1. rhombohedral intermetallic CoAg₃Cu₄ in R3m, rhombohedral, copper-site zinc (Zn_Cu) (next to 6 Ag and 6 Cu), 25% Zn: DFT-r2SCAN density of states within about 0.4 eV of the Fermi level 0.394 states/eV per atom, spin polarisation near the Fermi level -32.09 %, net spin moment of the cell 1.966 μB, largest spin moment on one atom 2.062 μB
2. Zr3MoC2N2 in Cm, (010) surface, 8.0 Å film: DFT-PBEsol work function 3.22 eV
3. trigonal barium calcium ruthenium oxide Ba₃CaRu₂O₉ in P3̄m1, trigonal, ruthenium-site iron (Fe_Ru), 16.7% Fe: DFT-PBEsol density of states within about 0.4 eV of the Fermi level 0.254 states/eV per atom, net spin moment of the cell 0.000 μB, largest spin moment on one atom 2.026 μB
4. SnPt2Se6 in P-31m, sheet, 1 layer: DFT-r2SCAN electron affinity 4.24 eV
5. orthorhombic PbClBr in Pnma, orthorhombic, (0 1 0)-oriented surface, 9.1 Å film: DFT-PBEsol (remark: doubtful: the cell, or its vacuum, may be too small for this result) surface energy 0.14 J/m²
6. trigonal niobium tin sulfide NbSn₂S₆ in P3̄1m, trigonal: rVV10 (remark: without LO-TO splitting) top optical phonon 323 cm⁻¹
7. hexagonal intermetallic HfNiAl in P6̄2m, hexagonal: PET-OMat-S (machine-learned potential) volume 15.6 Å³ per atom
8. tetragonal lanthanum cobalt nickel silicide La₂Co₃NiSi₄ in P4̄m2, tetragonal, neutral cobalt vacancy defect (Vac_Co) (site 3 of 3), 30-atom cell: DFT-r2SCAN mean outward shift of the defect site's first shell of neighbours -0.036 Å, largest shift of a host atom 0.074 Å